crystal; symmetry; case; method; ⟨d(N–Si)⟩ over 2 Si neighbors of the defect N [Å]
Si2N2O; Cmc2_1; N-on-O antisite, Cs geometry, charge q = -1; PBEsol at r2SCAN's lattice; 1.627
α-quartz SiO2; P3221; N on O's site next to interstitial Li, charge +1, C1 symmetry; HSE06 at r2SCAN's lattice; 1.725